First-principles data

## single water molecule incorporated molecularly or as two hydroxyl groups in amorphous indium gallium zinc oxide (In:Ga:Zn = 2:1:2), mean over sites next to voids
HISS results
remark: a learned potential made the glass; not checked against measurements, and a related check on crystals missed
E_2OH − E_molecule: -0.30 eV